Calculated properties

ScHf₃Zr₂ (space group P6̄2m)
functional: r2SCAN
remark: without LO-TO splitting
ω_max(Γ): 221 cm⁻¹

MoTa4NbC6 (space group P3m1)
functional: PBEsol
remark: without LO-TO splitting
ω_max(Γ): 687 cm⁻¹

V2MoCr (space group F-43m), +3% biaxial strain in the (001) plane, other dimensions held
functional: PET-OMat-S (machine-learned potential)
remark: without LO-TO splitting
ω_max(Γ): 274 cm⁻¹

BaPBiO6 (space group P312)
functional: PBEsol
remark: without LO-TO splitting
ω_max(Γ): 694 cm⁻¹